{"compound": "the reaction Rh(CH2CHCHCH2)* → Rh* + CH2CHCHCH2* on Rh(211)", "method": "harmonic transition-state theory on rev-vdW-DF2", "remark": "this method missed its lab check on barriers; the saddle is mainly another motion than the bond's breaking", "log10(kf/s⁻¹) at 200 °C": 9.0, "log10(kf/s⁻¹) at 300 °C": 9.6, "log10(kf/s⁻¹) at 400 °C": 10.1, "log₁₀(k_−1/s⁻¹), reverse step, per site with θ = 1 for each reacting adsorbate, T = 300 °C": 8.8}
{"compound": "reaction hfac* + HI* → Hhfac* + I* on Ru(0001)", "system": "Hhfac: hexafluoroacetylacetone (enol), hfac: hexafluoroacetylacetonate", "method": "harmonic transition-state theory on optB88-vdW//rev-vdW-DF2", "remark": "the same calculation in rev-vdW-DF2 missed its lab check on barriers; a lower minimum lies just before the saddle", "common logarithm of the rate constant of the forward reaction in s⁻¹ per site, at 200 °C and unit coverages": 13.0, "common logarithm of the rate constant of the forward reaction in s⁻¹ per site, at 300 °C and unit coverages": 13.1, "common logarithm of the rate constant of the forward reaction in s⁻¹ per site, at 400 °C and unit coverages": 13.1}
{"compound": "CH3NH* fragmentation step giving CH3* + NH* on an Mo(110) slab", "method": "harmonic transition-state theory on optB88-vdW//rev-vdW-DF2", "remark": "the same calculation in rev-vdW-DF2 missed its lab check on barriers", "log10(kf/s⁻¹) at 200 °C": 0.8, "log10(kf/s⁻¹) at 300 °C": 3.0, "log10(kf/s⁻¹) at 400 °C": 4.5, "log₁₀(k_−1/s⁻¹), reverse step, per site with θ = 1 for each reacting adsorbate, T = 300 °C": -9.0}
{"compound": "the reaction AlHBr* → AlH* + Br* on Al/Sc-terminated Al3Sc(111)", "method": "harmonic transition-state theory on optB88-vdW//rev-vdW-DF2", "remark": "the same calculation in rev-vdW-DF2 missed its lab check on barriers", "log10(kf/s⁻¹) at 200 °C": 10.6, "log10(kf/s⁻¹) at 300 °C": 11.0, "log10(kf/s⁻¹) at 400 °C": 11.3, "log₁₀(k_−1/s⁻¹), reverse step, per site with θ = 1 for each reacting adsorbate, T = 300 °C": 10.4}
{"compound": "CHCHO(a) → C2H2(a) + O(a) on the Ir(211) facet", "method": "harmonic transition-state theory on rev-vdW-DF2", "remark": "this method missed its lab check on barriers", "log10(kf/s⁻¹) at 200 °C": 2.8, "log10(kf/s⁻¹) at 300 °C": 4.5, "log10(kf/s⁻¹) at 400 °C": 5.7, "log₁₀(k_−1/s⁻¹), reverse step, per site with θ = 1 for each reacting adsorbate, T = 300 °C": -1.5}